First-principles data

tetragonal Ta$_2$ZnGa$_2$Al$_3$ [P-4m2] / r2SCAN / N$_d$(E$_F$) for Ta 0.680 per eV per Ta atom